PBEsol+SOC predicts that ruthenium-site cobalt (site 4 of 9) in Ru9Ir5 [P3m1, #156] (11.1% Co) (remark: doubtful) has a M_tot per cell of 1.511 μB.
LDA predicts that copper-site manganese in stannite-type Cu2CdSnTe4 (6.25% Mn) (remark: doubtful: the moment doesn't fit the electron count, so bands are partly filled on this k-mesh) has a M_tot per cell of 4.75 μB and a maximum local spin moment of 4.550 μB.
r2SCAN predicts that a neutral vacancy on the magnesium sublattice (site 3 of 4) in Mg7ZnO8 [Pmmm, #47] (32-atom cell) has a M_tot per cell of 2 μB and a maximum local spin moment of 0.285 μB.
PBEsol+SOC gives niobium-site ruthenium in fergusonite lanthanum niobate [C2/c, #15] (1 in 4) a M_tot per cell of 1.03 μB, a maximum local spin moment of 0.627 μB and a maximum absolute local orbital moment of 0.029 μB.
r2SCAN gives a neutral vacancy on the oxygen sublattice in HCuOF [P21/c, #14] (32-atom cell) a M_tot per cell of 0.000 μB and a maximum local spin moment of 0.719 μB.
PBEsol predicts that a neutral cobalt-on-scandium antisite defect in ScCoBN [P4/nmm, #129] (32-atom cell) (remark: doubtful) has a M_tot per cell of 2.016 μB.
r²SCAN+D3(BJ) gives a neutral vacancy on the zinc sublattice (site 3 of 3) in zinc(II) oxide (ZnO) [R3m, #160] (24-atom cell) a M_tot per cell of 1.993 μB and a maximum local spin moment of 0.371 μB.
LDA predicts that boron-site gold in CuBS2 [I-42d, #122] (1 in 8) (remark: doubtful) has a M_tot per cell of 0.003 μB.
MS1 gives a neutral vacancy on the germanium sublattice in α-cristobalite germanium oxide (24-atom cell) a M_tot per cell of 4 μB and a maximum local spin moment of 0.857 μB.
HSE06 predicts that hafnium-site zirconium in HfVCo4 [F-43m, #216] (1 in 4) (remark: doubtful) has a M_tot per cell of 27.98 μB.
PBEsol predicts that Hg substituting for In (site 1 of 2) in MgIn2Se4 [I-4] (1 in 10) (remark: doubtful) has a M_tot per cell of 0.482 μB and a maximum local spin moment of 0.049 μB.
BEEF-vdW gives zirconium-site molybdenum in zirconium orthosilicate (ZrSiO4) [I41/amd, #141] (1 in 6) a M_tot per cell of 1.999 μB and a maximum local spin moment of 1.671 μB.
LDA gives a neutral antimony-on-gallium antisite defect (site 2 of 6) in InGa6As4Sb3 [P1, #1] (28-atom cell) (remark: doubtful) a M_tot per cell of 0.192 μB and a maximum local spin moment of 0.055 μB.
LDA gives As substituting for Se (site 2 of 2) in MgZnSe2 [Pmc21] (1 in 16) a M_tot per cell of 0.983 μB and a maximum local spin moment of 0.519 μB.
TASK gives Ta substituting for Th in ThPbI5Br [Cc] (1 in 4) a M_tot per cell of 1.002 μB and a maximum local spin moment of 0.817 μB.
r²SCAN+rVV10 predicts that scandium-site manganese in orthorhombic perovskite scandium aluminate (1 in 8) (remark: doubtful: the cell isn't fully relaxed) has a M_tot per cell of 4 μB and a maximum local spin moment of 3.487 μB.
r2SCAN predicts that manganese-site platinum in Sr3MnN3 [Cmcm, #63] (1 in 4) has a M_tot per cell of 1 μB and a maximum local spin moment of 1.346 μB.
r2SCAN gives a neutral vacancy on the aluminum sublattice in yttrium orthoaluminate (YAlO3) [R-3c, #167] (40-atom cell) a M_tot per cell of 3 μB and a maximum local spin moment of 0.318 μB.
mBEEF gives a neutral vacancy on the barium sublattice in BaMgO2 [P3121, #152] (36-atom cell) a M_tot per cell of 2 μB and a maximum local spin moment of 0.311 μB.
r2SCAN predicts that vanadium-site copper in trirutile Ta2VO6 (1 in 4) (remark: not the ground state) has a M_tot per cell of 8 μB and a maximum local spin moment of 2.068 μB.
SOGGA predicts that indium-site zinc (site 3 of 3) in In6As5Sb [P-4m2, #115] (8.33% Zn) (remark: doubtful) has a M_tot per cell of 0.364 μB and a maximum local spin moment of 0.033 μB.
MGGAC predicts that gallium-site lead (site 4 of 4) in Ga4BNP4 [R3m, #160] (1 in 12) has a M_tot per cell of 0.953 μB and a maximum local spin moment of 0.160 μB.
r²SCAN+rVV10 gives a neutral vacancy on the magnesium sublattice (6-fold site) in Mg2GaAl3O8 [R3m, #160] (56-atom cell) a M_tot per cell of 2 μB and a maximum local spin moment of 0.467 μB.
PBEsol predicts that iron-site cobalt (site 2 of 2) in UFe8Al4 [I4/mmm, #139] (6.25% Co) (remark: doubtful: differences from other cells or methods may come from unequal k-meshes, smearings or other settings) has a M_tot per cell of 20.05 μB.
r2SCAN gives tantalum-site rhodium in rhombohedral Ba2BiTaO6 (1 in 4) a M_tot per cell of 2 μB and a maximum local spin moment of 1.089 μB.
r²SCAN+rVV10 predicts that molybdenum-site iron (site 2 of 2) in Zn3Mo2O9 [P21/m, #11] (1 in 4) has a M_tot per cell of 2 μB and a maximum local spin moment of 1.356 μB.
r²SCAN+rVV10 predicts that iridium-site vanadium in Sr4IrO6 [R-3c, #167] (1 in 4) has a M_tot per cell of 2 μB and a maximum local spin moment of 0.457 μB.
AM05 gives strontium-site potassium in tetragonal double perovskite strontium zinc tungstate (1 in 6) (remark: doubtful: the moment doesn't fit the electron count, so bands are partly filled on this k-mesh) a M_tot per cell of 0.650 μB and a maximum local spin moment of 0.043 μB.
HLE16 gives oxygen-site nitrogen (site 2 of 2) in a sheet of molybdenum dioxydichloride (MoO2Cl2) (25% N) (remark: doubtful) a M_tot per cell of 1 μB and a maximum local spin moment of 0.862 μB.
r2SCAN predicts that tin-site gallium in SrSnF6 [R-3, #148] (1 in 4) has a M_tot per cell of 1 μB and a maximum local spin moment of 0.162 μB.
r2SCAN gives calcium-site ruthenium in tetragonal calcium tungsten oxide (1 in 8) a M_tot per cell of 4 μB and a maximum local spin moment of 3.200 μB.
PBEsol predicts that calcium-site palladium in calcia (CaO) (1 in 16) has a M_tot per cell of 2 μB and a maximum local spin moment of 1.174 μB.